Calculated properties

RbKMoS$_4$ (P2$_1$/m) | r²SCAN+rVV10 shifted to the HSE06 gap | calculated onset above band gap 0.08 eV | onset of direct absorption at 10 per μm 2.69 eV | direct absorption at 589 nm 0.00 per μm | efficiency of an ideal solar cell 0.5 μm thick by direct absorption 13.5 %
Y$_2$Ru$_3$Ir (R-3m), 193Ir Mössbauer spectroscopy | r²SCAN | isomer shift against Ir metal (Ir) 1.53 mm/s
dicopper tin trisulfide (Fdd2) | r²SCAN | field gradient Vzz (Sn) -11.3 ×10²¹ V/m² | field gradient's asymmetry (Sn) 0.64
UAu$_2$ (P6/mmm) | r²SCAN | sizes of spin moments (with spin-orbit coupling, U) 2.21 μB
W$_5$RhIr$_4$ (P4/mmm) | r²SCAN | plasma frequency 6.92 eV | rms Fermi velocity 8.20 ×10⁵ m/s | resistivity times mean free path 8.68 ×10⁻¹⁶ Ω m² | lowest plasma frequency 5.72 eV | highest plasma frequency 7.45 eV | resistivity times mean free path along best axis 7.47 ×10⁻¹⁶ Ω m²
HfIr$_7$ (Fm-3m) | r²SCAN | reflectance (450 nm) 60 % | reflectance (550 nm) 69 % | reflectance (633 nm) 69 % | reflectance (650 nm) 69 %
Ac2NiMnO6 (C2/m) | r²SCAN+U | field gradient Vzz (Ni) -0.128 ×10²¹ V/m² | field gradient's asymmetry (Ni) 0.26 | quadrupole coupling size (Ni) 0.502 MHz | highest NQR line (Ni) 0.254 MHz | field gradient Vzz (Mn) 0.084 ×10²¹ V/m² | field gradient's asymmetry (Mn) 0.52
C$_2$H$_8$NO$_6$P (P2$_1$/c) | r²SCAN+rVV10 | calculated band gap 5.66 eV